{"formula": "Zr2SiP3", "sg": "No. 115", "xc": "WC", "mean density of states in a window of roughly ±0.2 eV centred on E_F [states/eV per atom]": 0.264}
{"formula": "Cu3Au-type Pt3Sn", "case": "+1% biaxial strain in the (001) plane", "xc": "PBEsol", "mean density of states in a window of roughly ±0.2 eV centred on E_F [states/eV per atom]": 0.304, "average electron speed at the Fermi level [10⁵ m/s]": 3.162, "ΔE vs. the undeformed cell [meV/atom]": 2.485, "direction-averaged in-plane stress σ_ip (positive for tension) [GPa]": 2.350}
{"formula": "D022 NbAl3", "xc": "LAK", "mean density of states in a window of roughly ±0.2 eV centred on E_F [states/eV per atom]": 0.135}
{"formula": "Sc3ZnC", "sg": "No. 176", "xc": "vdW-DF3-opt1", "mean density of states in a window of roughly ±0.2 eV centred on E_F [states/eV per atom]": 0.759}
{"formula": "YPd2As2", "sg": "No. 164", "case": "on the lattice of YCu2As2", "xc": "r2SCAN", "mean density of states in a window of roughly ±0.2 eV centred on E_F [states/eV per atom]": 0.507, "polarization-averaged intraband plasma energy [eV]": 4.731, "Drude plasma frequency for light polarized in the basal plane [eV]": 4.662, "intraband plasma frequency ω_p (E ∥ c) [eV]": 4.865, "direction-averaged ρλ [10⁻¹⁶ Ω m²]": 13.42, "basal-plane ρλ [10⁻¹⁶ Ω m²]": 13.90}
{"formula": "Ni3Sn", "sg": "P63/mmc", "case": "-2.4% uniaxial strain along [1-100]", "xc": "PBEsol", "mean density of states in a window of roughly ±0.2 eV centred on E_F [states/eV per atom]": 0.592, "ΔE vs. the undeformed cell [meV/atom]": 5.366, "uniaxial stress (tension positive) [GPa]": -5.769}
{"formula": "Ge", "sg": "No. 63", "xc": "HSE06", "mean density of states in a window of roughly ±0.2 eV centred on E_F [states/eV per atom]": 0.379, "average electron speed at the Fermi level [10⁵ m/s]": 15.99}
{"formula": "YRhGe3", "sg": "No. 107", "xc": "HSE06", "mean density of states in a window of roughly ±0.2 eV centred on E_F [states/eV per atom]": 0.224, "shear modulus (VRH average) [GPa]": 45.61, "Hill-averaged Young's modulus [GPa]": 120.5, "elastic tensor component C11 [GPa]": 181.2, "elastic tensor component C12 [GPa]": 67.62, "elastic tensor component C13 [GPa]": 82.42}